Calculated properties

[optB86b-vdW] TiW2NbO8 (space group Pmm2): DOS within ~0.4 eV of E_F = 0.451 states/eV per atom
[HSE06 hybrid DFT] Nb4B2SnAs (space group P-6m2), molybdenum atom occupying a niobium lattice site (site 1 of 2), 1 of 16 replaced: DOS within ~0.4 eV of E_F = 0.268 states/eV per atom
[vdW-DF2] LaRhSi (space group P213), Sn substituting for Si, 1 in 8: DOS within ~0.4 eV of E_F = 0.493 states/eV per atom
[r2SCAN+rVV10] HfTiMoNi (space group F-43m), neutral missing molybdenum atom, simulation box of 32 atoms: DOS within ~0.4 eV of E_F = 0.661 states/eV per atom
[DFT (PBEsol)] Ru5Co7 (space group P-6m2), iron atom occupying a cobalt lattice site (site 2 of 4), 14.3% Fe-doped (remark: doubtful): DOS within ~0.4 eV of E_F = 1.163 states/eV per atom, spin polarization near the Fermi level = -14.26 %, cell spin magnetic moment = 8.252 Bohr magnetons, maximum spin magnetic moment on a single atom = 2.413 Bohr magnetons
[DFT (PBEsol)] Pt2GeSi (space group Pmc21), neutral Pt vacancy (site 3 of 4), 32-atom cell: DOS within ~0.4 eV of E_F = 0.268 states/eV per atom
[DFT (PBEsol)] trirutile WV2O6, chromium atom occupying a tungsten lattice site, 1 of 4 replaced: DOS within ~0.4 eV of E_F = 0.520 states/eV per atom, spin polarization near the Fermi level = 53.27 %, cell spin magnetic moment = 15.26 Bohr magnetons, maximum spin magnetic moment on a single atom = 2.297 Bohr magnetons
[HISS] NbGe2 (niobium digermanide) (space group P3212), tungsten atom occupying a niobium lattice site, 1 of 9 replaced: DOS within ~0.4 eV of E_F = 0.269 states/eV per atom
[DFT (PBEsol)] Zr3TiWSi3 (space group P-6c2), neutral Si interstitial, 32-atom cell: DOS within ~0.4 eV of E_F = 0.525 states/eV per atom
[r2SCAN meta-GGA] FeSi (iron monosilicide) (space group Pm-3m): DOS within ~0.4 eV of E_F = 0.479 states/eV per atom
[r2SCAN meta-GGA] WTiSn2S8 (space group C2/m), neutral interstitial hydrogen atom, simulation box of 24 atoms: DOS within ~0.4 eV of E_F = 0.351 states/eV per atom
[HISS] Ag2In (space group Pnma): DOS within ~0.4 eV of E_F = 0.236 states/eV per atom
[DFT (PBEsol)] LaCuGa (space group P31m), magnesium atom occupying a copper lattice site (next to 3 Ga and 6 La), 1 of 18 replaced: DOS within ~0.4 eV of E_F = 0.576 states/eV per atom
[DFT (PBEsol)] MgRh6Si4 (space group P-6m2), neutral missing silicon atom (9-fold site), simulation box of 33 atoms: DOS within ~0.4 eV of E_F = 0.539 states/eV per atom
[r2SCAN-L] beta-molybdenum digermanide, gold atom occupying a germanium lattice site, 1 of 18 replaced: DOS within ~0.4 eV of E_F = 0.384 states/eV per atom
[r2SCAN meta-GGA] Ta2VRu5 (space group Pbam): DOS within ~0.4 eV of E_F = 0.497 states/eV per atom
[r2SCAN meta-GGA] Pd2CuAl (space group Pmmm): DOS within ~0.4 eV of E_F = 0.287 states/eV per atom
[SCAN+rVV10] PuPt2Si2 (space group P4/nmm) (remark: not the ground state): DOS within ~0.4 eV of E_F = 1.773 states/eV per atom, spin polarization near the Fermi level = 74.95 %, maximum spin magnetic moment on a single atom = 5.247 Bohr magnetons
[HSE06 hybrid DFT] Zr3Ta5C8 (space group Cm), neutral missing tantalum atom (site 2 of 5), simulation box of 48 atoms: DOS within ~0.4 eV of E_F = 0.196 states/eV per atom
[HISS] Zr4GaSi (space group I422), neutral native zirconium interstitial, simulation box of 24 atoms: DOS within ~0.4 eV of E_F = 0.443 states/eV per atom
[DFT (PBEsol)] Rh7Co2 (space group P-31m), neutral missing cobalt atom, simulation box of 27 atoms (remark: not the ground state): DOS within ~0.4 eV of E_F = 1.492 states/eV per atom, spin polarization near the Fermi level = -0.13 %, cell spin magnetic moment = 9.955 Bohr magnetons, maximum spin magnetic moment on a single atom = 1.669 Bohr magnetons
[AM05] TiNi2Cu (space group P4/mmm), neutral copper antisite on the nickel site, simulation box of 32 atoms: DOS within ~0.4 eV of E_F = 0.592 states/eV per atom
[AM05] PtCu3 (space group Pm-3m), palladium atom occupying a platinum lattice site, 1 of 8 replaced: DOS within ~0.4 eV of E_F = 0.476 states/eV per atom
[vdW-DF3-opt1] TaS2 (space group R-3m): DOS within ~0.4 eV of E_F = 0.458 states/eV per atom